Computed values

At the PBEsol level, As2CdMgNa2 (space group P-4m2) (remark: doubtful: the gap is so narrow that the bands may be inverted) shows an electron band mass of 0.04 m_0.
At the SevenNet-l3i5 (machine-learned potential) level, In3Ir2Zr3 (space group P-62m) shows an elastic stiffness constant C44 of 25.48 GPa, a VRH Poisson's ratio of 0.395, an aggregate compressional wave velocity VP of 4.035 km/s, an isotropic aggregate VS of 1.684 km/s and a Debye temperature (elastic) of 206.7 K.
At the HSEsol level, As2NiPdZn2 (space group P-4m2) (remark: doubtful: the cell and its end members may not have kept one structure) shows a mixing energy relative to NiZnAs and PdZnAs in the F-43m structure of -9.472 meV per atom.
According to PBEsol, F6IrZn (space group R-3) has a bulk modulus K of 34 GPa.
According to HSEsol, CdIn2MgPt2 (space group P-4m2) (+1% biaxial strain in the (001) plane) (remark: doubtful) has an E_strain of 1.082 meV per atom.
At the LDA level, Cd4S3SeTe2Zn2 (space group C2) (remark: doubtful: it includes the strain energy of another functional's geometry) shows a formation energy from the elements of -0.54 eV atom⁻¹.
According to PBEsol, tetragonal perovskite barium metaplumbate (-1% biaxial strain in the (100) plane) has an E_strain of 1.988 meV per atom and a ⟨σ∥⟩ (tension positive) of -2.078 GPa.
According to r2SCAN, Cr3Hf2Mn (space group R-3m) (+3.6% uniaxial strain along [11-20]) has a volume of 14.6 Å3/atom.